Formula  System  Theory  Remark  Binding energy of the W 4f7/2 photoemission line (zero at the Fermi level, calibrated using one measured line) [eV]  ΔEB(W 4f7/2) relative to the substrate line [eV]
bare W(110)  surface W atom (bonded to 10 W, and to As of the adsorbate; 0.1 Å above the adsorbate-free surface's top heavy atom) beside reacted AsH3 (split into As (on W) and 3 × H (on W)), coverage 0.88 per nm²  PBEsol ΔSCF on r2SCAN+rVV10 geometries  its lab check passed, but had no case like this; other products may be lower  31.26  -0.13